First-principles data

Q: What does r²SCAN give for P$_{i}$ in In1 P1 (charge -1)?
A: The ⟨q$_{Bader}$⟩ over 2 P atoms at 1.1 Å from the defect centre is -0.61 e, the ⟨q$_{Bader}$⟩ over 2 In atoms at 2.6 Å from the defect centre is 0.85 e, the ⟨q$_{Bader}$⟩ over 2 In atoms at 3.0 Å from the defect centre is 0.78 e, the ⟨q$_{Bader}$⟩ over 2 P atoms at 3.9 Å from the defect centre is -0.78 e, the ⟨q$_{Bader}$⟩ over 2 P atoms at 4.2 Å from the defect centre is -0.81 e and the ⟨q$_{Bader}$⟩ over 2 P atoms at 4.3 Å from the defect centre is -0.81 e.

Q: What does ωB97M-V//ωB97X-D3(BJ) give for the gas-phase dissociative electron attachment e⁻ + PH2(OiPr) → PH2 + OiPr⁻ (remark: not checked against measurements)?
A: The 0 K thermochemical limit for the reaction is 1.71 eV.